First-principles data

With rev-vdW-DF2 with HSE06 band edges, we obtain for a Ge-for-Al substitution (GeAl) in ordered Ga$_{0.75}$Al$_{0.25}$P in P$\bar{4}$3m (an ordered alloy, with the pure elements as reservoirs) (remark: not checked against measurements) a defect formation energy E^f for a mid-gap Fermi level of 1.53 eV and a q minimizing the formation energy E$_f$(q) at E$_F$ = E$_g$/2 above the VBM of 1 e. Calculations on the etch step *RuO2 + *F → RuO2F(g) (the Ru is an adatom, and takes F from the terrace) on Ru(10$\bar{1}$0) with 1.1 F/nm² on the terrace (0.92 nm² cell) with RPBE//r2SCAN+rVV10 (remark: not checked against measurements; its electronic state is in doubt; r2SCAN+rVV10's magnetism here may be an artefact) yield a ΔE‡ of 0.64 eV and an activation energy of the reverse reaction, measured from the adsorbed products of 0.27 eV. With harmonic transition-state theory on rev-vdW-DF2, we obtain for the reaction TiBr2* → TiBr* + Br* on Si/Ti-terminated C54-TiSi2(131) (axes a < b < c) (remark: this method missed its lab check on barriers; the saddle has no imaginary mode on a rigid slab) a log10 k$_{fwd}$ (s⁻¹) at 200 °C of 2.6, a log10 k$_{fwd}$ (s⁻¹) at 300 °C of 4.3, a log10 k$_{fwd}$ (s⁻¹) at 400 °C of 5.6 and a log10 of the backward rate constant in site⁻¹ s⁻¹ at 300 °C and unit coverages of 10.6. With rev-vdW-DF2, we obtain for the band of the Si-O stretch of OH bonded to Si (mixed with the bend of OH bonded to Si; motion of the slab's own bonds; the lower in wavenumber of 2 such; one mode per cell) at the reacting site after the step O-H* + HfCl4 → O-HfCl3* + HCl on (0001) surface of α-quartz SiO$_2$ bearing 9.7 geminal silanols per nm² (1.4 nm² cell) (remark: the product may have lower forms) a bond length averaged over the stretching bonds of 1.651 Å.